Simulation summary

Formula  Symmetry  System  Functional  Remark  Result
Ba2LaRuO6  P-1  -0.5% biaxial strain in the (100) plane  GGA-PBEsol  not the ground state  magnetic moment 0.3 μB per atom
Ta3In  P4/mmm  +0.8% uniaxial deformation along [001]  r2SCAN meta-GGA  -  a 3.424 Å; cell length c 6.404 Å; D_calc 14.55 g/cm^3; ⟨dNN⟩ 2.868 Å; minimum first-shell coordination distance d_min of In 2.978 Å; maximum first-shell In–neighbour separation r_max 3.424 Å
HfSTe  P63mc  -  HSEsol  doubtful  calculated VBM–CBM gap 0.3 eV
LiFePb2O6  R3  -  MACE-MPA-0 (machine-learned potential)  without LO-TO splitting  highest phonon wavenumber at q = 0 (without LO–TO splitting) 553 cm-1
Ag4AuSn  C2  -3.6% uniaxial deformation along [001]  HSE06 hybrid DFT  -  calculated VBM–CBM gap 0.0 eV
PtF3  R-3c  -  r2SCAN meta-GGA  -  near-Fermi-level density of states (DOS, window half-width ≈ 0.4 eV) 0.498 states/eV per atom
ZrSnO4  Cmmm  at 8 gigapascals  optB88-vdW  -  volume 12 Å3/atom
HfRu2Si2  I4/mmm  -  PBEsol+DMFT  -  largest local d moment surviving at long times in the paramagnet 0.000 μB; maximum instantaneous local moment of a d shell 1.411 μB; mass enhancement factor 1.062
Ag3AsSe4  P-43m  -  GGA-PBEsol  -  formation enthalpy 0.0 eV atom⁻¹
TiRuAl2  F-43m  -1.2% biaxial strain parallel to (001)  HSE06 hybrid DFT  -  calculated minimum vertical band gap 0.856 eV
antifluorite lithium oxide  -  +6.75% [001]/[110] shear strain  DFT-LDA  -  strain-induced change in total energy 7.280 meV/atom; shear stress 4.516 GPa
Ba2Al3GaO8  P1  -  GGA-PBEsol  -  formation enthalpy -2.9 eV atom⁻¹
AlInGaBSb2As2  Pm  -  HSE06 hybrid DFT  -  formation enthalpy -0.1 eV atom⁻¹
CdSnPAs  I212121  -1% biaxial strain parallel to (100)  PET-OMAD-S (machine-learned potential)  -  strain-induced change in total energy 1.246 meV/atom; average in-plane stress (tensile positive) -0.764 GPa
TiAg  P-3m1  4/4 superlattice  r2SCAN meta-GGA  -  near-Fermi-level density of states (DOS, window half-width ≈ 0.4 eV) 0.775 states/eV per atom
BaCu2Al  R-3m  -  r2SCAN meta-GGA  without LO-TO splitting  highest phonon wavenumber at q = 0 (without LO–TO splitting) 314 cm-1
Mg2CdTe3  Cmc21  -  r2SCAN+D3(BJ)-ATM  -  static dielectric constant 8
AlIn2GaO4F4  Cm  -  r2SCAN meta-GGA  -  Debye characteristic temperature from elastic data 353.7 K
PdInNiSn2  P3m1  with the lattice vectors of PdAuNiSn2  HSE06 hybrid DFT  -  near-Fermi-level density of states (DOS, window half-width ≈ 0.2 eV) 0.332 states/eV per atom
Mg2NbRh4In  P4/mmm  -  LAK  -  volume 16 Å3/atom
Ni2SnSb  P-6m2  -  GGA-PBEsol  -  room-temperature resistivity 8 micro-ohm cm
AuIn3As2Te2  P-4m2  +4.5% [110]/[001] shear strain  r2SCAN meta-GGA  -  lowest optical phonon frequency at Γ (imaginary shown as negative) 15.91 cm-1
CaPbCl4  P4/mmm  -  DFT-LDA  without LO-TO splitting  highest phonon wavenumber at q = 0 (without LO–TO splitting) 229 cm-1
indium nitride  -  -0.8% uniaxial deformation along [11-20]  vdW-DF2  -  strain-induced change in total energy 0.512 meV/atom; uniaxial tensile stress (negative in compression) -1.094 GPa
LaScIn2O6  R-3  +1.6% uniaxial strain along [11-20]  GGA-PBEsol  -  lowest optical phonon frequency at Γ (imaginary shown as negative) 103.5 cm-1; average high-frequency dielectric constant 4.271; long-wavelength refractive index n∞ averaged over polarisation directions 2.067
Sr6ZrO8  Fm-3m  -  vdW-DF3-opt2  -  CBM effective mass 0.49 mₑ
CaCuO2  P4/mmm  +1.6% biaxial strain parallel to (110)  PET-OMat-S (machine-learned potential)  -  volume 12 Å3/atom
Sn2SiN4  P21/m  -  GGA-PBEsol  -  calculated VBM–CBM gap 1.1 eV
HfNbFe  Imma  -  HSE06 hybrid DFT  -  lowest optical phonon frequency at Γ (imaginary shown as negative) 61.86 cm-1
CaBe5As4  P-3m1  -  HSE06 hybrid DFT  -  calculated VBM–CBM gap 0.9 eV
Ba2Zn2SiPb  P-6m2  +0.75% [1-100]/[11-20] shear strain  PET-OMat-S (machine-learned potential)  -  lowest optical phonon frequency at Γ (imaginary shown as negative) 15.79 cm-1
CaLa2SiN  P4/mmm  -  HSE06 hybrid DFT  -  lowest optical phonon frequency at Γ (imaginary shown as negative) 78.92 cm-1